{"formula": "(110)-oriented Hg2SSe surface", "sg": "I-42d, tetragonal", "case": "12.7 Å film", "xc": "r²SCAN", "ionization potential [eV]": 5.61}
{"formula": "uranium trioxide (UO3)", "sg": "P212121, orthorhombic", "case": "(100) face, 7.8 Å film", "xc": "HSE06", "ionization potential [eV]": 8.08}
{"formula": "(001)-oriented MgZnSi2O6 surface", "sg": "C2/c, monoclinic", "case": "9.9 Å film", "xc": "r²SCAN+rVV10", "ionization potential [eV]": 6.75}
{"formula": "(001)-oriented FeTeO3F surface", "sg": "P21/c, monoclinic", "case": "18.5 Å film", "xc": "r²SCAN", "remark": "not the ground state", "ionization potential [eV]": 5.84}
{"formula": "(10-10)-oriented InAl2P2As surface", "sg": "P63mc, hexagonal", "case": "10.4 Å film", "xc": "HISS", "ionization potential [eV]": 5.50}
{"formula": "(010)-oriented Ga3AlN2As2 surface", "sg": "Cm, monoclinic", "case": "5.3 Å film", "xc": "PBEsol", "ionization potential [eV]": 5.06}
{"formula": "Mg2SeI2", "case": "Cl dopant on a Se site (Cl_Se) in a sheet, 1 in 9", "xc": "HSE06", "ionization potential [eV]": 3.18}
{"formula": "AgTlI2", "sg": "I4/mcm", "case": "(100) surface, 4.1 Å film", "xc": "HSE06", "ionization potential [eV]": 6.19}
{"formula": "RbLiRhF6", "sg": "P312", "case": "(11-20) surface, 7.9 Å film", "xc": "r²SCAN+rVV10", "ionization potential [eV]": 7.04}
{"formula": "potassium manganese chloride (KMnCl3)", "sg": "P4/mbm, tetragonal", "case": "(100) face, 3.4 Å film", "xc": "r²SCAN", "remark": "not the ground state", "ionization potential [eV]": 5.25}
{"formula": "(11-20)-oriented CsScCdBr6 surface", "sg": "P312, trigonal", "case": "14.0 Å film", "xc": "HSE06", "ionization potential [eV]": 7.65}
{"formula": "(100)-oriented perovskite LuGaO3 surface", "sg": "Pnma, orthorhombic", "case": "11.0 Å film", "xc": "PBEsol", "ionization potential [eV]": 6.28}